Calculated properties

Al2BaGe2 (space group P-3m1, trigonal)
functional: DFT-r2SCAN
calculated density: 4.50 g/cm3
energy relative to competing phases: 17 meV per atom
cohesive energy: 3.87 eV/atom
density of states at the Fermi level: 0.07 per eV per atom

Al3CoY3 (space group C2/m, monoclinic)
functional: DFT-r2SCAN
largest site-resolved magnetic moment: 1.22 μ_B
spontaneous magnetization: 0.00 T
magnitude of the spin polarisation P at the Fermi energy: 0.00 %
min(E_non-FM) − EFM: -13 meV per magnetic atom